First-principles data

YAcNa2TeS3 in Pm, monoclinic was studied in rVV10 (remark: doubtful: it includes the strain energy of another functional's geometry), where its energy relative to the composition-weighted average of Na2AcYS4 and Na2AcYTe4 in their P2/m forms equals 6.843 meV per atom.